DFT results

GGA-PBEsol run on BaLaAl2Ge2 [P-3m1], (11-20) surface, 4.3 Å film finished: surface energy = 1.0 J m-2
PET-OMat-S (machine-learned potential) run on Co4Ir2TaTi [Pmm2, #25], Ta_Ti^× center, relative to the pure elements, supercell of 32 atoms finished: defect formation energy = 0.3 eV
vdW-DF-cx run on AlCuMnPt(110) [F-43m, #216], slab thickness = 4.2 Å (remark: doubtful) finished: electronic density of states near the Fermi level (within about 0.2 eV) = 0.576 states/eV per atom, spin polarization near the Fermi level = -34.52 %
HSE run on AuHf2Pd2 [Cmcm, #63] finished: calculated band gap Eg = 0.0 eV
HSEsol run on GeO4Sr2 [P2_1/c, #14], Si_O center (site 3 of 4), 1 out of 16 finished: calculated largest energy gap near the Fermi level = 2.092 eV, calculated E_gap (HOMO-LUMO) = 2.092 eV
DD-RSH-CAM run on Fe3Sb2Ti2 [R3m, #160] finished: calculated largest energy gap near the Fermi level = 1.422 eV, calculated E_gap (HOMO-LUMO) = 1.422 eV
PET-MAD-S 1.6 (machine-learned potential) run on LaYNi2O5 [Pm] finished: K0 = 142 GPa
r2SCAN+rVV10 run on Sb8Se2Te [C2/m, #12] finished: mean Se–neighbor distance (3 nearest neighbors) = 2.849 Å
HSE run on Al2CoY(001) [Cmcm, #63], slab thickness = 10.5 Å finished: calculated band gap Eg = 0.0 eV
GGA-PBEsol run on Fe5Ni3B4 [Amm2], neutral Fe-on-Ni antisite (next to 4 B, 5 Fe and 6 Ni), 36-atom cell, from the pure elements finished: defect formation energy = -0.2 eV
SevenNet-l3i5 (machine-learned potential) run on rutile O2Sn, Ru_Sn center, 1 out of 8 finished: energy of substitution = 2.9 eV
SevenNet-0 (machine-learned potential) run on Cu3SiTe4 [I-42m, #121], Co_Cu center (site 2 of 2), 1 out of 12 finished: energy of substitution = 0.4 eV